First-principles data

Compound  Space group  Case  Method  Remark  Calculated band gap [eV]  observed
Co3BeP2  P21  no spin  r²SCAN  -  0.00  -
Sc<sub>2</sub>InGa  Pmmm, orthorhombic  -  r²SCAN  -  0.00  -
KAg<sub>2</sub>TaS<sub>4</sub>  I-42m, tetragonal  -  r²SCAN  -  1.18  -
PmRe<sub>4</sub>Si<sub>2</sub>  Cmmm, orthorhombic  -  r²SCAN  4f levels left out  0.00  -
KTlF<sub>4</sub>  P3<sub>1</sub>21, trigonal  -  HSE06  -  4.51  -
LiBaNbSe4  I-4  -  r²SCANh  -  2.06  -
Be<sub>2</sub>OF<sub>2</sub>  P-6m2, hexagonal  -  HSE06  -  9.77  -
LiMn2Br6  P1  -  r²SCAN+rVV10  -  0.00  -
CuAlGe<sub>2</sub>As<sub>4</sub>  I-42m, tetragonal  -  HSE06  -  0.00  -
K<sub>2</sub>NaInH<sub>6</sub>  Fm-3m, cubic  -  r²SCANh  -  2.33  -
Fr2TiF6  R-3m  -  HSE06  -  7.31  -
K<sub>2</sub>CrF<sub>6</sub>  I4/mmm, tetragonal  -  r²SCAN+rVV10  -  0.83  -
hollandite TiO2  I4/m  -  r²SCANh  -  3.93  TiO2 (phase not stated): band gap 3.2 eV
SrMgSiS4  Ama2  -  PBE  -  3.32  -
Mg<sub>2</sub>PtH<sub>4</sub>  I4/mmm, tetragonal  -  r²SCANh  -  0.00  -
KDy(SO<sub>4</sub>)<sub>2</sub>  P-3m1, trigonal  -  r²SCAN  4f levels left out  5.90  -